Calculated properties

## N on Si's site near the interface of SiO2 on Si(001), 2.8 Å into the Si from interface 1
TASK results
remark: one site in one model; one charge is only metastable; includes a wider rearrangement of the stack; the same calculation in HSE06 missed its lab check
transition level above valence band of Si (+1/0): -0.16 eV

## O vacancy near the interface of HfO₂ on SiO₂ on Si(001), 0.5 Å into the amorphous SiO2 from interface 2, the first interface of SiO2 with HfO2, at a site bonded to 2 Hf + 1 Si
HISS results
remark: one site in one model; one charge is only metastable; the defect moves or rebonds away from this site; a nearby site is lower; a lower state of another sort isn't counted; the same calculation in HSE06 missed its lab check
transition level above valence band of Si (+2/+1): 1.81 eV

## an N vacancy near the interface of Si4O5N2 on Si(001), 3.7 Å into the amorphous Si4O5N2 from interface 2, at a site bonded to 3 Si
HISS results
remark: one site in one model; one charge is only metastable; the defect moves or rebonds away from this site; the same calculation in HSE06 missed its lab check
transition level above valence band of Si (+1/0): 2.19 eV
transition level above valence band of Si (+1/-1): 1.64 eV